First-principles data

* a free-standing (100) film of 6 cation layers cut from brookite (Pbca) TiO2, indexed on a 9.2 × 5.4 × 5.1 Å cell, with 4 H2O taken up on each face per 28 Å² cell: HSE06 on r2SCAN+rVV10 geometries (remark: the same calculation in r2SCAN+rVV10 missed its lab check) surface energy per unit area (mean of both faces, relative to the crystal and free H2O at 0 K) -0.74 J/m^2, ΔE per adsorbed H2O with respect to the clean film (negative when adsorption is favored) -0.750 eV
* dried non-crystalline SiO2 with strained, surface-exposed Si and free OH at an areal density of 1.4 nm⁻², surface O atom (bonded to Si, and to C of the adsorbate; 0.2 Å below the adsorbate-free surface's top heavy atom) beside reacted MeCHO (inserted into a surface Si-O bond), surface coverage 0.69 nm⁻²: r2SCAN+rVV10 (remark: one small patch, and a learned potential made the glass; the surface is metastable, as it has a lower form; other products may be lower) O-Si bond distance 1.61 angstrom, bond length between surface O and adsorbate C 1.41 angstrom
* cubic ceria, interstitial nitrogen atom (N_i), each chemical potential set to the energy per atom of the pure element: r2SCAN with HSE06 band edges (remark: a lower state may be missing; not checked against measurements) defect formation energy E^f for a mid-gap Fermi level 3.67 eV, favored charge state for the Fermi level at the gap center 1 e
* monoclinic ZrO2 (P21/c) in which strontium takes 6.25% of the metal sites by successively filling neighboring metal planes normal to the polar phase's c axis and is compensated by vacancies at 3.12% of the oxygen positions, Zr30Sr2O62 supercell, cell shape and volume relaxed to zero stress: HSE06 on r2SCAN+rVV10 geometries (remark: not checked against measurements) HOMO energy relative to the polar Pca2_1 phase, anion-aligned 0.01 eV, CBM relative to the polar Pca21 phase's CBM, anion-aligned 0.12 eV
* the gas-phase dissociation YCl3(CO) → YCl3 + CO: r2SCAN-D4//ωB97X-D3(BJ) (remark: not checked against measurements) bond dissociation energy (BDE) at 0 K 0.64 eV
* non-crystalline In–Ga–Zn oxide with [In]:[Ga]:[Zn] = 1:2:1, Zn atom (bonded to 3 O and 1 H; to 4 O without the defect; 1.71 Å from the defect) at an O vacancy holding two H (charge +2; as one H on metal and a hydroxyl; the missing O was bonded to 1 Ga and 3 Zn; nearest metals Zn at 1.8 Å, Zn at 1.9 Å, Zn at 2.1 Å, Ga at 2.4 Å and In at 3.4 Å): r2SCAN (remark: such values missed their lab check; a learned potential made the glass) ⁶⁷Zn quadrupole coupling C_Q (eQV_zz/h) 26.2 MHz, electric field gradient asymmetry parameter 0.75
* CuAl2-type In2Ag, (111) surface orientation, in-plane transport direction orthogonal to [10-1], no grain boundaries, purely diffuse surface scattering: r2SCAN + a Boltzmann size-effect model (remark: not checked against measurements; its bulk resistivity comes from a calculation that missed its lab check) electrical resistivity as a 5 nm thin film at 295 K 22.5 uOhm cm, electrical resistivity as a 10 nm thin film at 295 K 17.4 uOhm cm, electrical resistivity as a 20 nm thin film at 295 K 14.9 uOhm cm
* otherwise clean GaN(11-20), reaction H2O(g) + H* → OH* + H2(g) (exchange with a surface group; the molecule's H atom bonds to the surface group's H atom, and the rest of the molecule stays on the surface) at a surface Ga atom, A_cell = 1.14 nm²: transition-state theory on r2SCAN+rVV10 (remark: not checked against measurements; the barrier may be largely the molecule's release from another site) common logarithm of the reaction rate in s⁻¹ per open site under 1 Torr of reactant gas at 700 °C 1.9, common logarithm of the reaction rate in s⁻¹ per open site under 1 Torr of reactant gas at 900 °C 2.0, common logarithm of the reaction rate in s⁻¹ per open site under 1 Torr of reactant gas at 1100 °C 2.1, log10 of the rate constant (s⁻¹) for reaction from the adsorbed state at 700 °C 4.3, log10 of the rate constant (s⁻¹) for reaction from the adsorbed state at 900 °C 5.9, log10 of the rate constant (s⁻¹) for reaction from the adsorbed state at 1100 °C 7.0
* Si dangling bond (backed by two Ge and one Si) with B in place of the Si near the interface of HfO2/SiO2 on Si0.75Ge0.25(001) strained to Si, 0.6 Å into the Si0.75Ge0.25 from interface 4, lower (001) face of Si0.75Ge0.25 against SiO2: HISS (remark: one site in one model; the same calculation in HSE06 missed its lab check) 0/-1 CTL relative to the Si0.75Ge0.25 VBM 0.88 eV
* the second intermediate in the aqueous cleavage of the Si-O bond of SiF3-OSi(NH2)3 (a cluster model of silicon oxynitride) by F⁻, 3 further explicit waters, etchant at 1 mol/L, associative path; at this point: adduct: ωB97M-V/SMD//B3LYP-D4 WBI(Si–O_leaving) 0.58, net atomic charge of the silicon centre from intrinsic atomic orbitals 1.97 e, leaving-oxygen IAO charge -1.04 e
* reduced-density amorphous InGaZnO4 (ρ = 5.53 g cm⁻³), In atom (bonded to 4 O and 1 H; to 5 O without the defect; 1.92 Å from the defect) at an O vacancy holding one H (charge +1; as H on metal; the missing O was bonded to 2 In and 1 Ga; nearest metals In at 2.0 Å, In at 2.2 Å, Ga at 2.9 Å, Ga at 3.1 Å and Zn at 3.2 Å): r2SCAN (remark: such values missed their lab check, which had only other elements; a learned potential made the glass) C_Q (e²qQ/h) of ¹¹⁵In 237 MHz, electric field gradient asymmetry parameter 0.56
* corundum (alumina), hafnium–vacancy complex (HfAl–VAl), ground-state configuration along the migration path: r2SCAN (remark: not checked against measurements) relaxation volume in charge state -2 with the Fermi level at the valence band maximum 13.7 Å3, ΔV_rel (q = -2, E_F = E_C) -2.2 Å3
* Cu2O(100) model of the Cu native oxide, with 5.6 bridging OH sites per nm², reaction C4H9S* → C4H8 + SH* at a full inhibitor layer of butanethiol (bound by BuSH + OH* → C4H9S* + H2O; 5.6 per nm²), in-plane cell area 1.43 nm²: transition-state theory on HSE06-D3(BJ)//r2SCAN+rVV10 (remark: r2SCAN+rVV10 missed its lab check on layers' densities and losses) log₁₀ of the net reaction rate per surface site (s⁻¹) at 150 °C, side reactions ignored -20.5, log₁₀ of the net reaction rate per surface site (s⁻¹) at 250 °C, side reactions ignored -14.1, log₁₀ of the net reaction rate per surface site (s⁻¹) at 350 °C, side reactions ignored -9.7, log₁₀ of the net reaction rate per surface site (s⁻¹) at 450 °C, side reactions ignored -6.5
* H-terminated Ge(100)-(2×1) (one H per dimer atom), band of the symmetric C-H stretch of CH3 bonded to N (mixed with the C-H stretch of CH2 bonded to C and N; the higher in wavenumber of 2 such; one mode per cell) at the reacting site after the step Ge-H* + Hf(NEtMe)4 → Ge-Hf(NEtMe)3* + HNEtMe, 1.3 nm² per periodic cell: rev-vdW-DF2 (remark: not checked against measurements; the product may have lower forms) infrared band strength per cell for out-of-plane polarisation 0.5 km/mol
* Si(111) with every top Si atom bearing a single H, etch step (*Si)GeCl3 + HF(g) → *SiH + GeCl3F(g) (HF breaking the last Ge-Si back bond), 1.15 nm² slab cell: transition-state theory on ωB97M-V//r2SCAN+rVV10 with a CCSD(T) cluster correction (remark: r2SCAN+rVV10 missed its lab check on barriers) log10 of the gas-surface reaction rate per open site in s⁻¹ at 1 Torr and 25 °C, gas phase as the initial state -38.1, log10 of the gas-surface reaction rate per open site in s⁻¹ at 1 Torr and 250 °C, gas phase as the initial state -20.5, log10 of the gas-surface reaction rate per open site in s⁻¹ at 1 Torr and 600 °C, gas phase as the initial state -11.1, log10 of the rate constant (s⁻¹) from the adsorbed state at 25 °C -32.1, log10 of the rate constant (s⁻¹) from the adsorbed state at 250 °C -13.4
* amorphous oxide of In and Zn in the atomic ratio 1:1, O atom (bonded to 3 In and 1 Zn; 2.82 Å from the defect) at an O vacancy (charge +2; the missing O was bonded to 2 In and 1 Zn; nearest metals In at 2.1 Å, Zn at 2.2 Å, In at 2.3 Å, Zn at 2.9 Å and In at 2.9 Å): HSE06 on r2SCAN geometries (remark: such values missed their lab check; a learned potential made the glass) nuclear quadrupole coupling constant C_Q of ¹⁷O -2.40 MHz
* a-SiOₓ (x = 1.5, Si44O66 model), reaction Si-O + HF → Si-F + H-O of one molecule with one Si-O bond, one bond picked for low TS energy, r = 1.66 Å, attacked Si coordination: 3 O + 1 Si, leaving O coordination: 2 Si, angle at leaving atom: 121°: rev-vdW-DF2 on r2SCAN+rVV10 geometries (remark: the same calculation in r2SCAN+rVV10 missed its lab check on reaction energies; the glass is a bond-switching model) ΔE_rxn (vs. free molecule + empty glass, negative = favourable) -0.22 eV
* the gas-phase abstraction Ir(MeCp)(chd) + CH3 → Ir(cyclo[CH2CHCHCHCHCH])(MeCp) + CH4, chd: 1,3-cyclohexadiene: PW6B95-D3(BJ)//ωB97X-D3(BJ) (remark: the same calculation in ωB97M-V missed its lab check on activation energies) activation enthalpy at 298 K relative to the separated reactants on the doublet surface 24.1 kJ mol⁻¹
* the gas-phase dissociation SbCl2(OMe)⁻ → SbCl2⁻ + OCH3: ωB97M-V//ωB97X-D3(BJ) (remark: not checked against measurements; a ground state's spin is unsure) 0 K dissociation energy 2.64 eV
* Lu/Ta co-substituted Hf0.5Zr0.5O2 (monoclinic, P21/c) with cation fractions of 3.12% and 3.12%, respectively, cell and ions relaxed to zero stress, single Hf15Zr15LuTaO64 SQS cell: r2SCAN+rVV10 (remark: not checked against measurements) K_VRH 178 GPa, arithmetic mean of the Voigt and Reuss shear moduli 98 GPa
* gaseous Ni(OAc)⁺, triplet, cation of: (acetato)nickel: B2GP-PLYP-D3(BJ)//ωB97X-D3(BJ) (remark: the singlet is spin-contaminated, so the true gap may differ much) E(singlet) − E(triplet) 0.41 eV
* substitutional Mo impurity at a lattice site 2.2 Å beneath the (110) surface of Nb: rev-vdW-DF2 (remark: this method missed its lab check on pure metals) ΔE_sub (Mo from Mo(s), Nb to Nb(s)) -0.19 eV, ΔE_seg (this site minus the equivalent site at 4.6 Å depth) 0.08 eV
* monoclinic HZO (HfZrO4) (Pc, monoclinic), hydrogen–hydrogen complex (H_i–H_i), polar orthorhombic phase, Hf and Zr in alternate (001) planes, charge -1, spin 1/2, about C1 symmetry, nucleus: Zr with 7 O at 2.06 to 2.33 Å and 1 H at 2.22 Å, 3.71 Å from the atom with the most spin: DD-PBE0 on HSE06 geometries (remark: hardly checked against measurements for such a metal; this charge is never the stable one; the orbital term is left out, and may be large; the isotropic part lacks core polarization) ⁹¹Zr anisotropic hyperfine coupling constant b (A∥ = a + 2b) -6.29 MHz
* Ir(111)-(2×2)-O (θ = 1/4, fcc sites), C atom (bonded to H, C and N, and to O of the surface) of intact adsorbed pyrrole, surface coverage 0.98 nm⁻²: r2SCAN ΔSCF on r2SCAN+rVV10 geometries (remark: its lab check passed, but had no case like this; a bond of the surface opens) C 1s core-electron binding energy (CEBE) from E_F on a scale anchored to one measured line 286.39 eV